Simulation summary

| Formula | Space group | System | Method | Remark | Result |
|---|---|---|---|---|---|
| reaction TiCpCl3* → Ti(cyclo[CCHCHCHCH])Cl3* + H* on Al-terminated γ-TiAl(110) precovered with 17.5 Al per nm² | - | slab area 1.37 × 10⁻¹⁴ cm² per cell | rev-vdW-DF2 | the barrier may be too low, as DFT didn't follow the whole path; the saddle is mainly another motion than the bond's breaking | dTS(C-H), breaking bond 1.18 Å; abs(ν_imag) at the TS, rigid slab 22 1/cm; Bader charge on the adsorbate in the transition state (net) -1.47 e; zero-point vibrational energy correction to the forward reaction barrier -0.09 eV |
| WO2Cl2* + Si* → WO2Cl* + SiCl* on tetragonal WSi2(112) (Si termination, precovered with 14.5 Si per nm²) | - | slab area 1.24 × 10⁻¹⁴ cm² per cell | rev-vdW-DF2 | this method missed its lab check on clean surfaces' barriers; the surface itself rearranges; the search may have missed a lower arrangement of the layer; only an estimate, as no saddle converged | activation energy Ea (reference: reactants adsorbed separately) 0.77 eV; difference in gas-referenced transition-state energy between the covered and clean surfaces (covered − clean) 0.74 eV |
| CHCHC* → CCHC* + H* on Si-terminated HfSi(210) (b < c < a) | - | - | harmonic transition-state theory on r²SCAN+rVV10//rev-vdW-DF2 | the same calculation in rev-vdW-DF2 missed its lab check on barriers | log10 of the forward rate coefficient in s⁻¹ at 200 °C 0.6; log10 of the forward rate coefficient in s⁻¹ at 300 °C 2.8; log10 of the forward rate coefficient in s⁻¹ at 400 °C 4.4; log10 of the reverse rate coefficient in s⁻¹ per surface site at 300 °C, for unit coverages of the reacting species 7.6 |
| pristine W(110) | - | band of the C-H stretch of CH bonded to two C and two W (mixed with the C-H stretch of CH bonded to two C and W; 2 modes per cell) at the reacting site after the step RuCp2 → Ru(C5H5)* + C5H5*, computational cell 1.1 nm² in area | r²SCAN+rVV10 | not checked against measurements; the product may have lower forms | integrated IR absorption intensity per cell, polarised along the surface normal 0.1 km/mol |
| amorphous In-Zn oxide (In:Zn = 5:1) | - | In atom (bonded to 4 O and 1 H; to 5 O without the defect; 2.05 Å from the defect) at an O vacancy holding two H (charge 0; as two H on metals; the missing O was bonded to 2 In and 1 Zn; nearest metals Zn at 1.9 Å, In at 2.2 Å, In at 2.4 Å, Zn at 3.2 Å and In at 3.4 Å) | r²SCAN | not checked against measurements; a learned potential made the glass; the structure isn't a minimum in HSE06; with the core hole its sign may differ | initial-state In 1s core-level binding energy shift relative to the In average in the defect-free film 0.49 eV; initial-state contribution to the In 1s binding energy shift, referenced to the same atom with no defect present 0.61 eV |
| tetragonal BaTiO3 | - | substitutional Pb impurity at the Ti site | DD-RSH-CAM | the perfect host is probably unstable at 0 K; this charge state isn't settled | nearest-neighbour Pb–O distance, charge state +1 2.10 Å; distance of the Pb atom from the lattice site, charge +1 0.11 Å; nearest-neighbour Pb–O distance, charge state 0 2.11 Å; distance of the Pb atom from the lattice site, charge 0 0.11 Å; nearest-neighbour Pb–O distance, charge state -2 2.30 Å; distance of the Pb atom from the lattice site, charge -2 0.05 Å |
| diamond cubic Si | #227 | complex of substitutional Se and Cl at an interstitial site, charge 0, spin 1/2, about Cs symmetry, nucleus: Se with 3 Si at 2.41 to 2.47 Å and 1 Cl at 2.69 Å, part of the defect, 2.46 Å from the atom with the most spin | r²SCAN on HSE06 geometries | probably depends on the cell's size; sensitive to the k-mesh | net spin within the atom's Voronoi cell 0.034 electrons |
| T-phase (P42/nmc) ZrO2 (110) film with 6 layers of metal ions and vacuum on both sides | - | Miller indices referred to a 3.6 × 3.6 × 5.2 Å cell, 1 HF adsorbed per 26 Å² surface cell on each side | HSE06 on r²SCAN+rVV10 geometries | not checked against measurements; the bare film is only metastable; it may have no barrier to the lower form; only metastable | adsorption energy per HF relative to the bare film (negative if favorable) -2.136 eV |